Calculated properties

We ran RPBE ΔSCF on r2SCAN+rVV10 geometries on an O atom (bonded to H and C, and to 2 Mo of the surface) of intact adsorbed hexafluoroacetylacetone (enol) on Mo(110)-(2×1) with 0.5 ML of O in threefold hollow sites (coverage = 0.89/nm2) (remark: not checked against measurements; at best metastable, as a reacted form is lower) and found that its core-level O 1s binding-energy shift (relative to O bonded to H and C in gaseous Hhfac, after adding the adsorbate-free surface's work function) is -1.62 eV.
When a Zn atom (neighbours O at 1.86, 1.87 and 1.94 Å; nearest metal Zn at 3.07 Å; 2.03 Å from the defect) at an O vacancy (charge +2; the missing O was bonded to 1 In and 3 Zn; nearest metals In at 2.0 Å, Zn at 2.0 Å, Zn at 2.3 Å, Zn at 3.1 Å and Zn at 3.2 Å) in a-InGaZnO4 (low density, 4.75 g/cc) is calculated with LAK on r2SCAN geometries (remark: such values missed their lab check; a learned potential made the glass), the ⁶⁷Zn C_Q is 58.0 MHz and the EFG tensor asymmetry is 0.30.
When SiMe4 adsorbed on bare RuAl(110) (non-dissociative adsorption, θ = 1.00 nm⁻²) is calculated with r2SCAN+rVV10 (remark: this method missed its lab check), the adsorption energy (negative if bound) is -0.71 eV.
When vacancy-trapped hydrogen in hexagonal Re (P63/mmc) (H neighboring 3 Re, incl. vacancy formation, μ_H from H2(g)) is calculated with PBEsol on rescaled r2SCAN geometries (remark: not checked against measurements), the energy of solution ΔE_sol (ZPE not included) is 3.02 eV and the solution energy with zero-point vibrational energy (ZPVE) evaluated at the r2SCAN level is 3.09 eV.
When Zn/Zr co-doped rocksalt GaN with 12.5% Zn and 12.5% Zr on the cation sites (zero stress, one Ga36Zn6Zr6N48 special quasirandom structure (SQS)) is calculated with DFT-LDA (remark: the same calculation in HSE06 missed its lab check), the theoretical energy band gap (counting any defect levels) is 1.01 eV.
When W at the Σ7 (21-30)[0001] symmetric tilt grain boundary in hcp Ru (one solute atom per 0.61 nm²) is calculated with DFT (PBEsol) (remark: only its sign in r2SCAN was checked against measurements; the host has moments that may be an artifact), the change in Griffith work of interfacial separation per solute atom (Rice-Wang, negative if embrittling), solute at the energetically preferred site on either fracture surface is -0.09 eV.
When the gas-phase dissociative ionization e⁻ + SiH2(NHtBu) → SiH2⁺ + NHtBu + 2 e⁻ is calculated with ωB97M-V//ωB97X-D3(BJ) (remark: not checked against measurements), the 0 K thermochemical limit for the reaction is 12.16 eV.
When the reaction [C4H9S]* + MoO2Cl2 → Cl* + [C4H9S]MoO2Cl at a full inhibitor layer of butanethiol (bound by BuSH → C4H9S* + H*; 0.8 per nm²) on bare amorphous HfO2 surface (surface cell area 1.19 nm², p = 10 Pa) is calculated with transition-state theory on optB88-vdW//r2SCAN+rVV10 (remark: not checked against measurements; an unconfirmed saddle; in the adsorbed product the ligand only bridges to the surface; one patch of a glass that a learned potential made; with estimated vibrations), the log10 of the net rate per site in s⁻¹ at 250 °C, for this reaction in the absence of competing ones is 0.6, the log10 of the net rate per site in s⁻¹ at 400 °C, for this reaction in the absence of competing ones is 3.5 and the log10 of the net rate per site in s⁻¹ at 550 °C, for this reaction in the absence of competing ones is 3.9.